Calculated properties

Calculations on a (10-10) film of BaCu2Al (about 7 Å thick (on the ordered crystal's own axes), with Ag for the outermost Cu) with PBEsol yield an average nearest-neighbour interatomic distance of 2.694 Å, a thickness excluding van der Waals radii of 6.234 Å and a distance from a substituted site to the nearest host atom in the film of 2.590 Å.
Calculations on a neutral vacancy on the sulfur sublattice (V<sub>S</sub>) in Sc<sub>4</sub>As<sub>3</sub>S (Cmmm) (32-atom supercell, elemental reference states) with r2SCAN yield a ΔE<sub>f</sub> of 4.83 eV.